Calculated properties

According to HSE06, AgBr5Hg2 in No. 8 has a calculated band gap of 1.93 eV.
At the r²SCAN+rVV10 level, PSnTe2Y4 in No. 10 shows a bulk modulus of 68 GPa.
According to r2SCAN, Al2CaIrRh in No. 129 has a bulk modulus of 121 GPa.
According to r2SCAN, Na2PdIn2O6 in C2/m has a distance to the next valence band of 0.00 eV.
According to r2SCAN, Au6CuZn3 in No. 11 has a plasma frequency of 6.96 eV, a rms Fermi velocity of 10.7 ×10⁵ m/s, a resistivity times mean free path of 11.4 ×10⁻¹⁶ Ω m², a lowest plasma frequency of 6.12 eV, a highest plasma frequency of 8.26 eV and a resistivity times mean free path along best axis of 8.55 ×10⁻¹⁶ Ω m².
At the r²SCAN+U level, clinopyroxene CaGe2NiO6 shows a gap slope with pressure of 7.3 meV/GPa, a calculated gap slope with log volume of -0.81 eV, a calculated least direct gap slope with log volume of -0.77 eV, a log moment slope with log volume of 0.01 and a hydrostatic bulk modulus of 111 GPa.
According to r²SCAN+U shifted to the HSE06 gap, Mo2O8Ta in No. 8 has a refractive index at 589 nm (at 26° from c) of 2.30, a refractive index at 589 nm (at 32° from a) of 2.45 and a refractive index at 589 nm (along b) of 2.46.
According to r²SCAN+rVV10 shifted to the HSE06 gap, CuN4S4Cl2 in Pnma has a refractive index at long wavelengths of 2.15, an electronic permittivity of 4.63, a refractive index at 589 nm of 2.27, a birefringence at long wavelengths of 0.276, a birefringence at 589 nm of 0.371 and a Abbe number of 11.
At the r2SCAN level, Mg5Sc2Zn in No. 38 shows a states at the Fermi level of 0.73 per eV per atom.
At the r²SCAN+U+rVV10 level, Cl2CoH2MgO2 in No. 156 shows an electron density of states mass of 12 m_e, an effective density of conduction states at 300 K of 1e+21 per cm³, a distance to the next conduction band of its spin of 0.47 eV, a distance to the conduction bottom of the other spin of 0.79 eV, a hole mass of 2.5 m_e and a hole density of states mass of 3.6 m_e.
At the r2SCAN level, Co2Ni5Rh in No. 55 shows a nearest neighbours (Co–Ni) of 2.45 Å, a nearest neighbours (Ni–Ni) of 2.46 Å and a nearest neighbours (Co–Rh) of 2.51 Å.
At the r2SCAN level, La2Ni4Ge3Sb in P4mm shows an electrons per atom (filled shells, Sb 5p) of 3.5 and a band centre from the Fermi level (filled shells, Sb 5p) of -3.68 eV.
At the r2SCAN level, BaCu2Pd in No. 160 shows a permittivity at 633 nm (ε1) of -2.4 and a permittivity at 633 nm (ε2) of 9.2.
At the r2SCAN level, B6Ir8Y3 in No. 69 shows a mean interband ε2 from 800 to 2500 nm of 23.
At the r2SCAN level, Np3S8Th5 in No. 166 shows a nearest neighbours (Np–S) of 2.81 Å and a nearest neighbours (Th–S) of 2.84 Å.
At the r2SCAN level, KTb2CuS4 in Cmcm shows a bulk over shear modulus of 1.68, a longitudinal sound speed of 4.57 km/s, a transverse sound speed of 2.64 km/s, a mean sound speed of 2.93 km/s, a Debye temperature of 307 K and a minimum lattice thermal conductivity of 0.68 W/(m K).
According to r²SCAN+rVV10, BaHfAs2 in P63/mmc has a bulk modulus of 72 GPa.
At the r²SCAN with spin–orbit coupling level, BiV3O9 in C2221 shows a valence spin splitting of 7 meV, a valence spin splitting coefficient α of 0.06 eV Å, a conduction spin splitting of 8 meV and a conduction spin splitting coefficient α of 0.12 eV Å.
At the r²SCAN+U level, Mn5O24P6W in No. 1 shows a mean Bader charge (Mn) of 1.78 e, a mean Bader charge (W) of 3.30 e, a mean Bader charge (P) of 3.89 e and a mean Bader charge (O) of -1.48 e.
At the r2SCAN level, CsLiSeO3·2H2O in No. 8 shows a hole mass (at 3° from c) of 1.8 m_e and a hole mass (at 3° from the normal to the bc plane) of 22 m_e.
According to r2SCAN, rock-salt CsF has an electron effective mass of 0.45 electron masses.
According to r2SCAN, PtAgZn2 in Pmmm has a nearest neighbours (Pt–Zn) of 2.66 Å and a nearest neighbours (Ag–Zn) of 2.76 Å.
Measurements on ClKO4 (Pnma) find a bulk modulus of 19.3 GPa. At the r2SCAN level, orthorhombic ClKO4 shows a gap slope with pressure of 142 meV/GPa, a calculated gap slope with log volume of -3.07 eV, a calculated least direct gap slope with log volume of -3.01 eV and a hydrostatic bulk modulus of 21.6 GPa.
At the r²SCAN+rVV10 level, C20H8F12N2O8Ru2 in P-1 shows an electron mass (at 2° from [011]) of 1.4 m_e and an electron mass (at 2° from the normal to the bc plane) of 13 m_e.